Calculated properties

## potassium hexafluoroarsenate(010) slab (C2/m, No. 12), 7.7 Å film
r2SCAN results
ionization potential: 10.14 eV

## Ga$_3$AlN$_4$(010) slab (Cm, No. 8), 6.3 Å film
PBE0@PBE results
ionization potential: 7.08 eV

## LaO$_3$(001) slab (Cmcm, No. 63), 4.2 Å film
PBEsol results
ionization potential: 4.65 eV

## CaTlBr$_3$, Na on the Ca site (Na$_{Ca}$) in a sheet, 1 in 6
PBEsol results
remark: doubtful
ionization potential: 6.05 eV

## TiGeO$_4$(001) slab (P2$_1$/c, No. 14), 9.8 Å film
AM05 results
ionization potential: 6.49 eV

## Pb$_2$CdSeTe$_2$(110) slab (C2/m, No. 12), 8.3 Å film
TM results
ionization potential: 4.79 eV

## Sr$_2$CdAs$_2$(100) slab (Cmc2$_1$, No. 36), 8.8 Å film
r2SCAN results
ionization potential: 3.80 eV

## CsCdAs, thin (100)-oriented layer, about 9 Å thick (on the ordered crystal's own axes), with Sb for the outermost As
PBEsol results
ionization potential: 2.92 eV

## HgP2 (P43212), (001) surface, 9.8 Å film
PBEsol results
ionization potential: 4.82 eV

## Li$_2$HfBr$_6$ (P$\bar{3}$1m, No. 162), freestanding sheet, 2 layers
LDA results
ionization potential: 7.44 eV

## SiC (R3m), sheet, 1 layer
r2SCAN+rVV10 results
ionization potential: 5.19 eV
observed: SiC (cubic, F-43m): ionisation energy 7 eV (photoemission threshold)

## Ra2TeF2 (I4/mmm), (100) surface, 8.9 Å film
HLE16 results
ionization potential: 2.88 eV

## zircon-type scandium vanadate(110) slab (I4$_1$/amd, No. 141), 9.6 Å film
HSE06 results
ionization potential: 8.80 eV

## Ga$_2$AsBi(110) slab (I$\bar{4}$2d, No. 122), 14.9 Å film
EV93 results
ionization potential: 4.06 eV

## Sn$_2$S$_3$Se (P$\bar{1}$, No. 2), freestanding sheet, 2 layers
SCAN+rVV10 results
ionization potential: 6.78 eV

## AgTlO$_2$(11$\bar{2}$0) slab (R$\bar{3}$m, No. 166), 8.6 Å film
MGGAC results
ionization potential: 5.27 eV

## BaSrZnP2 (Cmc21), (100) surface, 6.4 Å film
HSE06 results
ionization potential: 3.91 eV

## GdZnPO (R-3m), (11-20) surface, 7.8 Å film
HSE06 results
ionization potential: 4.44 eV

## CaPb$_2$O$_2$Cl$_2$, In on the Pb site (In$_{Pb}$) in a sheet, 1 in 10
HSEsol results
remark: doubtful
ionization potential: 5.75 eV

## dicalcium manganate, thin (010)-oriented layer, about 14 Å thick (on the ordered crystal's own axes)
r2SCAN results
ionization potential: 4.49 eV

## zinc metasilicate(010) slab (Pnc2, No. 30), 14.4 Å film
r2SCAN results
ionization potential: 7.01 eV

## BaAgP(11$\bar{2}$0) slab (P6$_3$/mmc, No. 194), 8.9 Å film
r2SCAN results
ionization potential: 3.30 eV

## Pd2SeS3 (Pc), sheet, 1 layer
HISS results
ionization potential: 6.42 eV

## Mg$_2$PbS$_3$(11$\bar{2}$0) slab (P$\bar{3}$m1, No. 164), 9.5 Å film
PBEsol+D3(BJ) results
ionization potential: 4.54 eV

## YInO3 (Pnma), (100) surface, 5.8 Å film
r2SCAN+rVV10 results
ionization potential: 5.93 eV

## Po$_2$Bi$_2$S (R$\bar{3}$m, No. 166), freestanding sheet, 2 layers
HSEsol results
ionization potential: 5.15 eV

## Al$_2$V$_2$O$_7$(001) slab (C2/c, No. 15), 4.8 Å film
PBEsol results
ionization potential: 4.81 eV

## InSbO$_3$ (R$\bar{3}$, No. 148), freestanding sheet, 3 layers
HSE06+D3(BJ) results
ionization potential: 6.20 eV

## KScS2 (R-3m), (11-20) surface, 7.6 Å film
HSE06 results
ionization potential: 5.31 eV

## ScAgTe$_2$(10$\bar{1}$0) slab (P$\bar{3}$m1, No. 164), 10.8 Å film
r2SCAN+D3(BJ)-ATM results
ionization potential: 5.26 eV

## RhTeCl, neutral Cl-on-Te antisite defect (Cl$_{Te}$) in a sheet, 36-atom cell
PBEsol results
remark: doubtful
ionization potential: 4.51 eV

## KLiCrO4 (I-4), (100) surface, 5.5 Å film
HSE06 results
ionization potential: 6.72 eV